DFT results

## NaO in Cmce, (110) surface, 6.4 Å film
PBEsol+D3 results
remark: doubtful: it includes the strain energy of another functional's geometry
surface energy: 0.85 J/m²

## SrMg11Ni in #2, neutral interstitial N atom, 26-atom cell
r2SCAN results
density of states within about 0.4 eV of the Fermi level: 0.467 states/eV per atom